{"formula": "ordered Pd3In0.25Ga0.75", "sg": "No. 123", "xc": "r2SCAN", "real part of the dielectric constant at a wavelength of 633 nm": -4.8, "imaginary permittivity ε″ at 633 nm": 36}
{"formula": "Rb2La2US6", "sg": "No. 12", "xc": "r²SCAN+rVV10", "average atomic basin volume of rubidium from Bader analysis [Å^3]": 29.3, "average atomic basin volume of lanthanum from Bader analysis [Å^3]": 21.6, "average atomic basin volume of uranium from Bader analysis [Å^3]": 19.9, "average atomic basin volume of sulfur from Bader analysis [Å^3]": 35.4}